Simulation summary

compound	case	theory	remark	removal energy at the easiest site found, with any ligands taken from the surface [eV]
α-quartz SiO2(10-10) with 7.6 vicinal silanols per nm², after adsorbing 4.6 HCl per nm²	removal of one surface atom as H2O(g), 1.31 nm^2 surface supercell	rev-vdW-DF2//r2SCAN+rVV10	not checked against measurements; an upper bound	1.00
GaN(0001) (initially 0.75 ML NH2 + 0.25 ML NH3 filling the Ga top sites) with 2.9 Br atoms per nm² in place of NH2	removal of one surface atom as GaBr3(g), 1.05 nm^2 surface supercell	RPBE//r2SCAN+rVV10	not checked against measurements; a rebuilt layer, which a real surface needn't reach; an upper bound; the polar slab has an unscreened field	3.47
HCl adsorbed at 2.1 nm⁻² on hydroxylated bixbyite Y2O3(111) bearing 3.1 bridge-bonded OH per nm²	removal of one surface atom as H2O(g), 1.94 nm^2 surface supercell	rev-vdW-DF2//r2SCAN+rVV10	not checked against measurements; a rebuilt layer, which a real surface needn't reach; an upper bound	1.96
fluorinated α-Al2O3(0001), with 15.3 bridging F per nm², after adsorbing 5.8 HF per nm²	removal of one surface atom as AlF3(g), 1.37 nm² cell	rev-vdW-DF2//r2SCAN+rVV10	not checked against measurements; a rebuilt layer, which a real surface needn't reach; an upper bound	3.68